DFT results

Formula; Space group; System; Method; Calculated band gap [eV]
CdMgSi2P4; I-4, tetragonal; -; HSE06; 2.15
In4AlGaP2As4; Cm; +1.5% biaxial strain in the (001) plane, other dimensions held; LMBJ; 0.81
TiCsO6Br; P312, trigonal; -; DSH; 4.60
AuHf2C; R3m, rhombohedral; lattice fixed to that of Nb2AuC; HSE06; 0.00